Calculations on orthorhombic BaCu₂Zn₃ (110) (Cmcm, orthorhombic) with the study of adsorption in HSE06+D4 (starting from r2SCAN+rVV10's structures) yield a H* adsorption energy ΔE_ads (hybrid DFT, HSE06+D4) of -0.58 eV.
With DFT (r2SCAN), we obtain for monoclinic NiPtGe₂ (P2₁/m, monoclinic) a formation energy of -0.38 eV per atom.